Calculated properties

According to r2SCAN-L, Nb2Cr3Si (space group R-3m) has a D(E) averaged from about 0.4 eV below to about 0.4 eV above EF of 0.656 states/eV per atom.

According to hybrid DFT (HSE06), a (110)-oriented surface of Ta2AuAl (space group P4mm) (8.0-Å-thick slab) has a computed energy gap of 0.00 eV.

According to DFT (r2SCAN), a (10-10)-oriented surface of Ti3Pd3Ge2Si (space group P-62m) (5.7-Å-thick slab) has a computed energy gap of 0.00 eV.

At the r2SCAN+rVV10 level, the point defect Si_Ga (site 5 of 5) in ScGa5Al2N8 (space group Cm) (substituted fraction x = 1/10) shows an energy of substitution of 0.81 eV.